First-principles data

Within HSE06 + Boltzmann transport with a constant mean free path, AlV2C MAX phase (P6_3/mmc) (r2SCAN structure) (remark: not checked against measurements) is found to have a three-axis-averaged transverse orbital Δρ/ρ(0) at Bℓ = 100 T nm (ℓ the mean free path) of 0.76 %, a three-axis-averaged transverse orbital Δρ/ρ(0) at Bℓ = 1000 T nm (ℓ the mean free path) of 25 %, an orbital Δρ/ρ (B ∥ I, three-axis average, Bℓ = 100 T nm) of 0.35 % and an orbital Δρ/ρ (B ∥ I, three-axis average, Bℓ = 1000 T nm) of 10 %.
Within r2SCAN on r2SCAN+rVV10 geometries, an O atom (bonded to H and C; donating an H bond to O) of intact adsorbed EtCOOH on hydroxyl-covered monoclinic HfO2(-111) with OH densities of 2.3 nm⁻² (terminal) and 2.3 nm⁻² (bridging) (coverage 0.76 per nm²) (remark: at best metastable, as a reacted form is lower) is found to have a ground-state Bader charge of O of -1.23 e, a Bader charge of O with the core hole (hole charge included) of -0.71 e and a screening electrons gained by the adsorbate with the core hole (Bader count, which overstates charge transfer) of 0.18.
Within r2SCAN+rVV10, polar orthorhombic (Pca2_1) ZrO2, La on 12.5% of cation sites, Si on 6.25% of cation sites, compensating O vacancies on 3.12% of O sites (stress-free, one quasi-random Zr26La4Si2O62 cell, single domain, axis 1 the long one and 3 along the polarization as counted from fluorite) (remark: not checked against measurements; the polar phase is strongly distorted) is found to have an elastic modulus C44 of 60 GPa, an elastic modulus C55 of 49 GPa and an elastic modulus C66 of 74 GPa.
Within rev-vdW-DF2, N(CH3)2* + N2H4* -> HN(CH3)2* + NH2NH* on N/Ti-terminated TiN (100) (remark: not checked against measurements) is found to have a reaction energy for separately adsorbed reactants and products of -0.26 eV.
Within RPBE on rescaled r2SCAN geometries, an unsupported 0.56-nm-thick nanosheet with (001) faces, made of NiSi (Pnma) (8 atomic layers, both faces Si-terminated and cut 0.59 Å above the next Ni layer, 300 K, current along [100]) (remark: not checked against measurements; a slightly lower magnetic state may exist) is found to have a width-normalized ballistic conductance of 4.60 G₀/nm, a specific ballistic conductance Gb/A of 0.629 ×10¹⁵ S/m², a ballistic conductance per unit area relative to bulk of 0.987 and an electrical conductivity normalized to the bulk value for the same constant relaxation time of 0.560.
the second transition state in the aqueous cleavage of the Si-Si bond of SiHF-Si on an edge of a ten-atom cage cut from silicon and capped with H, as on a (100) face (a cluster model of silicon) by HF2⁻ (3 further explicit waters, etchant at 1 mol/L, associative path; at this point: Si-F forms, Si-Si breaks and 2 H transfers) was studied in ωB97M-V/SMD//B3LYP-D4, where its Wiberg bond index of the Si–Si bond to the leaving group equals 0.04, its IAO charge on the central Si atom equals 1.32 e, its IAO partial charge of the leaving silicon atom equals -0.40 e and its forming-bond Si–F Wiberg index equals 0.15.
The reaction C6H17N2Si* + H2 → SiMe2(NMe2)2 + H* at a full inhibitor layer of bis(dimethylamino)dimethylsilane (bound by SiMe2(NMe2)2 → SiC6H17N2* + ½ H2; 0.7 per nm²) on clean (0001) facet of Co (1.47 nm² cell, gas at 10 Pa) was studied in transition-state theory on rev-vdW-DF2//r2SCAN+rVV10 (remark: r2SCAN+rVV10 missed its lab check on layers' densities and losses; a higher saddle may lie on the way; includes a rearrangement of the surface), where its log10 of the net rate per site in s⁻¹ at 150 °C, for this reaction in the absence of competing ones equals 2.0, its log10 of the net rate per site in s⁻¹ at 250 °C, for this reaction in the absence of competing ones equals 2.6, its log10 of the net rate per site in s⁻¹ at 350 °C, for this reaction in the absence of competing ones equals 3.1 and its log10 of the net rate per site in s⁻¹ at 450 °C, for this reaction in the absence of competing ones equals 3.4.
Within r2SCAN+rVV10, the reaction MoF6 → MoF5* + F* at a full inhibitor layer of butanethiol (bound by BuSH → C4H9* + S* + ½ H2; 2.7 per nm²) on clean (110) facet of W (1.48 nm² cell) (remark: not checked against measurements; the inhibitors move aside, over an unknown barrier) is found to have a reaction energy to the adsorbed products, relative to the separated reactants of -2.46 eV.
Within LAK on r2SCAN geometries, an O atom (bonded to 1 In, 1 Ga and 2 Zn at 1.88 to 2.35 Å) in InGaZnO4 in the amorphous phase (defect-free, quenched sample 7) (remark: such values missed their lab check; a learned potential made the glass) is found to have a C_Q(¹⁷O) of 1.56 MHz.
Within HSE06, substitutional magnesium (Mg_Zn) near the interface in an amorphous HfO2-on-InGaZn4O7 stack, both layers amorphous (2.3 Å into the amorphous InGaZn4O7 from interface 1) (remark: one site in one model; shallow levels aren't counted) is found to have an equilibrium charge state over the entire bandgap of amorphous InGaZn4O7 of 0.00 e.
Within HISS + transition-state theory with a kT/h prefactor, a Si dangling bond (backed by two O and one Si) near the interface of SiO2 on Si0.75Ge0.25(110) strained to Si (1.4 Å into the amorphous SiO2 from interface 1, total charge +1, reaction: Si-H → bare Si + H in a nearby bond) (remark: one path at one site in one model; the same calculation in HSE06 missed its lab check) is found to have a zero-point-corrected log10 of the reverse reaction rate in s⁻¹ at 125 °C of 6.3 and a zero-point-corrected log10 of the reverse reaction rate in s⁻¹ at 400 °C of 9.3.
Within rev-vdW-DF2, substitutional Hf at the Mo site 3.1 Å below the Si-terminated (112) surface of tetragonal MoSi2 is found to have a height of Hf relative to the top atomic plane of the clean surface of -2.87 angstrom, an off-center displacement of Hf of 0.20 angstrom, a Hf–Si nearest-neighbour distance of 2.68 angstrom, a Hf–Mo nearest-neighbour distance of 3.07 angstrom, a Bader net atomic charge Q(Hf) of 1.20 e and a maximum relaxation distance of any host atom of 0.55 angstrom.
Within PBE0-D3(BJ)/SMD//B3LYP-D4, the Ge–H bond-breaking reaction of Ge(OH)3-H with water in the aqueous phase (3 further explicit waters, in pure water, associative path) (remark: this method missed its lab check) is found to have a G_rel of the reactant complex (RC) at 25 °C, with the infinitely separated reactants set to zero of 10.5 kJ mol⁻¹, a G(adduct intermediate) − G(separated reactants) at 25 °C of 74.2 kJ mol⁻¹, a free energy of the Ge–H cleavage/H-transfer transition state TS2 at 25 °C relative to the reactants at infinite separation of 133.6 kJ mol⁻¹ and a Gibbs energy ΔG of the post-reactive complex relative to the reactants at infinite separation (25 °C) of 5.1 kJ mol⁻¹.
Within PBE0-D3(BJ)//ωB97X-D3(BJ), the gas-phase dissociative electron attachment e⁻ + GaMeI → GaI + CH3⁻ (remark: not checked against measurements) is found to have a 0 K thermochemical threshold energy of 1.06 eV.
BN* dissociation to B* and N* on the Al/Rh-terminated RhAl(110) surface was studied in RPBE//rev-vdW-DF2 (remark: not checked against measurements), where its reaction energy for separately adsorbed reactants and products equals 1.05 eV.
Within r2SCAN+rVV10, ZrO2:Y,V (3.12 and 3.12 cat%, respectively) in the monoclinic P21/c phase (stress-free, one quasi-random Zr30YVO64 cell) (remark: not checked against measurements) is found to have an orientationally averaged ε∞ of 4.96.